Simulation summary

Crystal, Space group, Theory, Remark, Result
tetragonal stannous fluoride, -, r²SCAN, -, calculated bandgap 3.56 eV
PdTe2, Pa-3, LDA (VWN), doubtful, calculated energy separation between the highest filled and lowest empty states 0.099 eV